Computed values

vdW-DF2 gives Ni4La4As2SbP in Imm2 a density of states within about 0.4 eV of the Fermi level of 0.521 states/eV per atom. DFT (LDA) predicts that V10ZrHf in C2/m (+1.6% (001) biaxial strain, out-of-plane dimension fixed) has a density of states within about 0.4 eV of the Fermi level of 1.688 states/eV per atom. DFT (r2SCAN) predicts that CoCd2O3 in Cc (remark: not the ground state) has a density of states within about 0.4 eV of the Fermi level of 0.373 states/eV per atom, a spin polarisation near the Fermi level of -91.48 % and a largest spin moment on one atom of 2.550 μB. MGGAC predicts that Sn3Ni2Cu4Sb3 in R32 (+3% (11-20) biaxial strain) has a density of states within about 0.4 eV of the Fermi level of 0.393 states/eV per atom. PBEsol+SOC gives half-Heusler PdErSb (remark: doubtful) a density of states within about 0.4 eV of the Fermi level of 1.966 states/eV per atom. MS0 predicts that Ni5PdB6 in Cm has a density of states within about 0.4 eV of the Fermi level of 0.243 states/eV per atom. r2SCAN+rVV10 predicts that Sn3MoS7Se in P3m1 has a density of states within about 0.4 eV of the Fermi level of 0.224 states/eV per atom. vdW-DF2 predicts that Ge3Sb2S6 in R3m has a density of states within about 0.4 eV of the Fermi level of 0.185 states/eV per atom. hybrid DFT (HSE06) gives CSi3 in Cm a density of states within about 0.4 eV of the Fermi level of 0.049 states/eV per atom. DFT (r2SCAN) predicts that Ga3Fe2Mn in Cmmm has a density of states within about 0.4 eV of the Fermi level of 0.394 states/eV per atom and a largest spin moment on one atom of 3.337 μB. v2-sregTM predicts that Sn7Ge4Si in P3m1 (+2.4% (0001) biaxial strain) has a density of states within about 0.4 eV of the Fermi level of 0.113 states/eV per atom. DFT-PBEsol predicts that NiSn2Pb2 in Immm has a density of states within about 0.4 eV of the Fermi level of 0.522 states/eV per atom and a highest zone-centre vibration of the computed cell of 196.7 cm⁻¹.